Simulation summary

Within PBE+D3, ordered K$_{0.5}$Rb$_{0.5}$AuO$_2$ (space group Amm2, #38) ((001) plane strained biaxially by -1%) (remark: doubtful: it relaxed to a cell whose proportions differ from the given one's by over 8%) is found to have an E(ε) − E(0) of 1.203 meV atom⁻¹ and an average of the two in-plane principal stresses (tension taken as positive) of -0.981 GPa. intermetallic EuPd$_2$Sn$_2$ (space group P4/nmm, #129) (biaxially strained by +1.5% in the (100) plane, cell otherwise fixed) was studied in PET-OMat-S (machine-learned potential), where its E(ε) − E(0) equals 5.339 meV atom⁻¹ and its average of the two in-plane principal stresses (tension taken as positive) equals 2.341 GPa. A sheet of Nb3SnSe2S6 (+1.5% biaxial strain in its plane) was studied in MACE-MPA-0 (machine-learned potential), where its E(ε) − E(0) equals 3.315 meV atom⁻¹ and its average in-plane stress (tensile positive) equals 0.911 N/m. Within PET-OMat-S (machine-learned potential), palladium chromium oxide (PdCrO$_2$) (space group C2/m, #12) (+3% [010] uniaxial strain, lateral dimensions fixed) (remark: doubtful: it relaxed to a cell whose proportions differ from the given one's by over 8%) is found to have an E(ε) − E(0) of 6.984 meV atom⁻¹ and a longitudinal stress in uniaxial tension (+) or compression (−) of 6.218 GPa. Within PET-MAD-S 1.6 (machine-learned potential), TaAsO$_5$ (space group Pnma, #62) (applied [100]–[001] shear of +1.2%) is found to have an E(ε) − E(0) of 0.144 meV atom⁻¹ and a shear stress of 0.310 GPa. Within PBEsol, calcium magnesium germanide (CaMgGe) (space group F$\bar{4}$3m, #216) ((111) plane strained biaxially by -3%) is found to have an E(ε) − E(0) of 13.19 meV atom⁻¹ and an average of the two in-plane principal stresses (tension taken as positive) of -2.802 GPa. ordered TaAs$_{0.5}$P$_{0.5}$ (space group Imm2, #44) (applied [010]–[100] shear of +3%) was studied in PET-OMat-S (machine-learned potential), where its E(ε) − E(0) equals 8.615 meV atom⁻¹ and its shear stress equals 5.424 GPa. Within PET-OMAD-S (machine-learned potential), In3AlN4 (space group Cm) (-1.5% biaxial strain in the (001) plane) is found to have an E(ε) − E(0) of 4.565 meV atom⁻¹ and an average of the two in-plane principal stresses (tension taken as positive) of -3.504 GPa. Within PET-OMat-S (machine-learned potential), intermetallic W$_6$Cr$_7$ (space group R$\bar{3}$m, #166) ((0001) plane strained biaxially by -0.75%) is found to have an E(ε) − E(0) of 1.829 meV atom⁻¹ and an average of the two in-plane principal stresses (tension taken as positive) of -2.870 GPa. Within MACE-MPA-0 (machine-learned potential), MnP-type FeAs ((010) plane strained biaxially by +2.4%) is found to have an E(ε) − E(0) of 7.254 meV atom⁻¹ and an average of the two in-plane principal stresses (tension taken as positive) of 3.666 GPa. Within PET-MAD-S 1.6 (machine-learned potential), intermetallic Ag$_5$CuSn$_2$ (space group Pm, #6) (uniaxial strain ∥ [001]: -1%) is found to have an E(ε) − E(0) of 0.238 meV atom⁻¹ and a longitudinal stress in uniaxial tension (+) or compression (−) of -0.450 GPa. Within r2SCAN, ordered Ge$_{0.5}$Si$_{2.5}$N$_4$ (space group Pm, #6) ((001) plane strained biaxially by -1%) is found to have an E(ε) − E(0) of 3.149 meV atom⁻¹ and an average of the two in-plane principal stresses (tension taken as positive) of -4.679 GPa. Within PBEsol, MgSO4 (space group Cmcm) (-0.75% uniaxial strain along [010]) is found to have an E(ε) − E(0) of 0.337 meV atom⁻¹ and a longitudinal stress in uniaxial tension (+) or compression (−) of -0.893 GPa. ordered Si$_{0.5}$Ge$_{0.5}$O$_2$ (space group Cmmm, #65) (uniaxial strain ∥ [001]: +3%) was studied in rigid-ion Morse (force field), where its E(ε) − E(0) equals 9.388 meV atom⁻¹ and its longitudinal stress in uniaxial tension (+) or compression (−) equals 11.02 GPa. niobium cobalt silicide (NbCoSi) (space group P$\bar{6}$2m, #189) (applied [0001]–[1$\bar{1}$00] shear of +2.25%) was studied in PET-OMat-S (machine-learned potential), where its E(ε) − E(0) equals 2.820 meV atom⁻¹ and its shear stress equals 2.972 GPa. Within PBE+D3(BJ), ordered SnS$_{1.5}$Se$_{0.5}$ (space group Imm2, #44) ((001) plane strained biaxially by +0.75%) is found to have an E(ε) − E(0) of 0.574 meV atom⁻¹ and an average of the two in-plane principal stresses (tension taken as positive) of 0.496 GPa. Within GFN1-xTB (tight binding), ordered Ga$_{0.75}$Al$_{0.25}$N (space group P$\bar{4}$3m, #215) ((001) plane strained biaxially by +1%) is found to have an E(ε) − E(0) of 1.170 meV atom⁻¹ and an average of the two in-plane principal stresses (tension taken as positive) of 1.451 GPa. ordered CdSe$_{0.5}$Te$_{0.5}$ (space group R3m, #160) ((0001) plane strained biaxially by +1.5%) was studied in bond-order (force field), where its E(ε) − E(0) equals 3.624 meV atom⁻¹ and its average of the two in-plane principal stresses (tension taken as positive) equals 1.213 GPa. Within SevenNet-0 (machine-learned potential), intermetallic Sc$_4$IrCuAl$_2$ (space group R$\bar{3}$m, #166) ((0001) plane strained biaxially by +1%) is found to have an E(ε) − E(0) of 1.462 meV atom⁻¹ and an average of the two in-plane principal stresses (tension taken as positive) of 1.274 GPa. Within PET-OMat-S (machine-learned potential), CoPd (space group Pm) (+2.25% shear strain between [001] and [010]) is found to have an E(ε) − E(0) of 1.165 meV atom⁻¹ and a shear stress of 1.225 GPa. Within Stillinger-Weber (force field), ordered Hg$_{0.5}$Cd$_{0.5}$S$_{0.5}$Te$_{0.5}$ (space group R3m, #160) ((10$\bar{1}$0) plane strained biaxially by +1.5%) is found to have an E(ε) − E(0) of 3.391 meV atom⁻¹ and an average of the two in-plane principal stresses (tension taken as positive) of 1.236 GPa. Within PBEsol, ordered Sc$_{0.25}$Al$_{0.25}$Ga$_{0.5}$N (space group Pm, #6) (applied [001]–[100] shear of +1.8%) is found to have an E(ε) − E(0) of 0.937 meV atom⁻¹ and a shear stress of 1.409 GPa. Within r2SCAN+D4, trigonal Te (+1% [1$\bar{1}$00] uniaxial strain, lateral dimensions fixed) is found to have an E(ε) − E(0) of 0.219 meV atom⁻¹ and a longitudinal stress in uniaxial tension (+) or compression (−) of 0.265 GPa. TiO2(B) (space group C2/m) (-0.75% uniaxial strain along [010]) was studied in GFN1-xTB (tight binding), where its E(ε) − E(0) equals 0.345 meV atom⁻¹ and its longitudinal stress in uniaxial tension (+) or compression (−) equals -1.351 GPa. BaAlSiH (space group P3m1, #156) (biaxially strained by +1% in the (0001) plane, cell otherwise fixed) was studied in PET-MAD-S 1.6 (machine-learned potential), where its E(ε) − E(0) equals 1.887 meV atom⁻¹ and its average of the two in-plane principal stresses (tension taken as positive) equals 1.413 GPa. Within SCC-DFTB (tight binding), R8 Si (space group R$\bar{3}$, #148) (+1% [0001] uniaxial strain, lateral dimensions fixed) is found to have an E(ε) − E(0) of 0.853 meV atom⁻¹ and a longitudinal stress in uniaxial tension (+) or compression (−) of 1.470 GPa. ordered Hf$_{0.25}$Zr$_{0.75}$O$_2$ (space group I$\bar{4}$2m, #121) (uniaxial strain ∥ [110]: +1%) was studied in PET-OMat-S (machine-learned potential), where its E(ε) − E(0) equals 0.763 meV atom⁻¹ and its longitudinal stress in uniaxial tension (+) or compression (−) equals 2.139 GPa. low quartz (SiO$_2$) ((0001) plane strained biaxially by +2.4%) was studied in PBE, where its E(ε) − E(0) equals 2.928 meV atom⁻¹ and its average of the two in-plane principal stresses (tension taken as positive) equals 1.673 GPa. YScSi2O7 (space group C2) (+2% uniaxial strain along [100]) was studied in PBE+D3(BJ)-ATM, where its E(ε) − E(0) equals 3.324 meV atom⁻¹ and its longitudinal stress in uniaxial tension (+) or compression (−) equals 4.388 GPa. Within PBEsol, ordered In$_{0.5}$Ga$_{0.25}$Al$_{0.25}$Sb$_{0.25}$As$_{0.75}$ (space group Pmm2, #25) (uniaxial strain ∥ [010]: -2%) is found to have an E(ε) − E(0) of 2.951 meV atom⁻¹ and a longitudinal stress in uniaxial tension (+) or compression (−) of -1.692 GPa. Within GFN1-xTB (tight binding), gallium arsenide (GaAs) (biaxially strained by +2% in the (001) plane, cell otherwise fixed) is found to have an E(ε) − E(0) of 7.218 meV atom⁻¹ and an average of the two in-plane principal stresses (tension taken as positive) of 2.288 GPa. A two-dimensional structure of lead oxide (PbO) (uniaxial ε = +2% along the shortest lattice translation) was studied in PBEsol, where its E(ε) − E(0) equals 1.691 meV atom⁻¹ and its 2D uniaxial stress σ (positive in tension) equals 0.888 N/m.